First-principles data

r²SCAN predicts that the neutral magnesium vacancy in orthorhombic BaMg2Au3 [Cmcm, #63] (in the magnesium-rich limit) has a formation enthalpy of 1.52 eV.
r²SCAN predicts that the neutral nitrogen vacancy in orthorhombic ordered In0.5Ga0.5N [Pmc21, #26] (in the nitrogen-rich limit) has a formation enthalpy of 1.51 eV.
r²SCAN+U gives the neutral vanadium vacancy in monoclinic ZnV3O(PO4)3 [P21, #4] (in the vanadium-rich limit) a formation enthalpy of 3.51 eV.
r²SCAN gives the neutral oxygen vacancy in monoclinic Cu2Mn3O8 [C2/m, #12] (in the oxygen-rich limit) a formation enthalpy of 2.89 eV.